Simulation summary

r²SCAN run on YAu₂ in I4/mmm, no. 139 finished: density = 12.80 g/cc, energy above the convex hull of competing phases = -68 meV atom⁻¹, crystal binding energy relative to isolated atoms = 4.56 eV per atom, DOS at the Fermi level = 0.36 per eV per atom
r²SCAN run on TlNi₃S₄ in Fmm2, no. 42 finished: density = 4.61 g/cc, crystal binding energy relative to isolated atoms = 3.88 eV per atom, DOS at the Fermi level = 0.474 per eV per atom
r²SCAN run on Zr₃AsN₃ in P6₃/mcm, no. 193 finished: density = 5.69 g/cc, energy above the convex hull of competing phases = 99 meV atom⁻¹, crystal binding energy relative to isolated atoms = 6.48 eV per atom, DOS at the Fermi level = 0.20 per eV per atom
r2SCAN+U run on Ni5OF8 in C2/m finished: density = 4.87 g/cc, energy above the convex hull of competing phases = 50 meV atom⁻¹
GGA-PBEsol run on YNiIn₂ in I4mm, no. 107 finished: density = 7.90 g/cc, DOS at the Fermi level = 0.40 per eV per atom
r2SCAN+U run on Ba₁₆Y₇CuMo₈O₄₈ in I4mm, no. 107 finished: density = 6.20 g/cc, energy above the convex hull of competing phases = 9 meV atom⁻¹
r²SCAN run on Tm₂CuAl in P4/mmm, no. 123 finished: density = 8.49 g/cc, energy above the convex hull of competing phases = 31 meV atom⁻¹, DOS at the Fermi level = 0.57 per eV per atom
r²SCAN run on Ca₁₆PtS₁₅ in Im-3m, no. 229 finished: density = 2.95 g/cc, energy above the convex hull of competing phases = 24 meV atom⁻¹, crystal binding energy relative to isolated atoms = 4.94 eV per atom
r²SCAN run on VWC in Pna2₁, no. 33 finished: density = 11.75 g/cc, energy above the convex hull of competing phases = 74 meV atom⁻¹, crystal binding energy relative to isolated atoms = 7.10 eV per atom, DOS at the Fermi level = 0.52 per eV per atom
r2SCAN+rVV10 run on Ti₆S₇ in Imm2, no. 44 finished: density = 4.23 g/cc, crystal binding energy relative to isolated atoms = 5.51 eV per atom, DOS at the Fermi level = 0.195 per eV per atom
r2SCAN+rVV10 run on Ag(BF₄)F₂ in P-1, no. 2 finished: density = 3.95 g/cc, energy above the convex hull of competing phases = 11 meV atom⁻¹, crystal binding energy relative to isolated atoms = 3.93 eV per atom
r²SCAN run on Mo₂NiPt in Pmma, no. 51 finished: density = 13.15 g/cc, energy above the convex hull of competing phases = 48 meV atom⁻¹, crystal binding energy relative to isolated atoms = 5.52 eV per atom, DOS at the Fermi level = 0.80 per eV per atom
r²SCAN run on Ta₂V₂Sn₂C₃ in C2/m, no. 12 finished: density = 9.99 g/cc, crystal binding energy relative to isolated atoms = 6.51 eV per atom, DOS at the Fermi level = 0.321 per eV per atom
r2SCAN+rVV10 run on Lu2Pd in I4/mmm finished: density = 11.18 g/cc, crystal binding energy relative to isolated atoms = 5.12 eV per atom, DOS at the Fermi level = 0.46 per eV per atom
r²SCAN run on Na2LiNbO4 in P2/c finished: density = 3.96 g/cc, energy above the convex hull of competing phases = 8 meV atom⁻¹, crystal binding energy relative to isolated atoms = 5.18 eV per atom
r²SCAN run on Pt₅Si₄ in I4/m, no. 87 finished: density = 12.04 g/cc, crystal binding energy relative to isolated atoms = 5.80 eV per atom, DOS at the Fermi level = 0.304 per eV per atom
r2SCAN+rVV10 run on Ra₂Pt in P-3m1, no. 164 finished: density = 7.53 g/cc, energy above the convex hull of competing phases = -41 meV atom⁻¹, crystal binding energy relative to isolated atoms = 3.75 eV per atom, DOS at the Fermi level = 0.41 per eV per atom
r²SCAN run on Ca₂TiO₄ in P2₁/c, no. 14 finished: density = 3.37 g/cc, energy above the convex hull of competing phases = 54 meV atom⁻¹, crystal binding energy relative to isolated atoms = 6.22 eV per atom
r²SCAN run on K₈Ba₈PaNb₇S₃₂ in Pm, no. 6 finished: density = 3.28 g/cc, energy above the convex hull of competing phases = 35 meV atom⁻¹, crystal binding energy relative to isolated atoms = 4.71 eV per atom
r2SCAN+rVV10 run on In₃₂GaBi₃₁O in Pm, no. 6 finished: density = 8.67 g/cc, crystal binding energy relative to isolated atoms = 2.66 eV per atom, DOS at the Fermi level = 0.233 per eV per atom
r²SCAN run on Sr₂LaIr₈Ge₆Si₂Bi in P4/mmm, no. 123 finished: density = 11.50 g/cc, energy above the convex hull of competing phases = 75 meV atom⁻¹, crystal binding energy relative to isolated atoms = 5.62 eV per atom, DOS at the Fermi level = 0.31 per eV per atom
r²SCAN run on stannite Cu₂HgGeS₄ in I-42m, no. 121 finished: density = 5.52 g/cc, energy above the convex hull of competing phases = -1 meV atom⁻¹, crystal binding energy relative to isolated atoms = 3.37 eV per atom [measured: density 5.5339 g/cm³ (low-temperature tetragonal, calculated from X-ray cell)]
r²SCAN run on LuIn3O6 in Ia-3 finished: density = 7.64 g/cc, energy above the convex hull of competing phases = 34 meV atom⁻¹, crystal binding energy relative to isolated atoms = 5.15 eV per atom
r²SCAN run on Mg₂₉Hf₆BiN₄ in P3m1, no. 156 finished: density = 4.11 g/cc, energy above the convex hull of competing phases = 40 meV atom⁻¹, crystal binding energy relative to isolated atoms = 3.11 eV per atom, DOS at the Fermi level = 0.37 per eV per atom